Simulation summary

A surface F atom (bonded to 3 Hf; 3.6 Å below the adsorbate-free surface's top heavy atom; one of 2 alike) beside intact adsorbed AlMe3 on fluorinated monoclinic HfO2(-111), with 18.3 F per nm² (coverage 0.76 per nm²) was studied in HSE06 ΔSCF on r2SCAN+rVV10 geometries (remark: its lab check passed, but had no case like this; the surface is metastable, as it has a lower form; partly dissociated, with a bond stretched by over 18%; at best metastable, as a reacted form is lower; a bond of the surface opens), where its core-level F 1s binding energy (from the vacuum level of the adsorbate-free surface, calibrated to one measured line) equals 692.81 eV.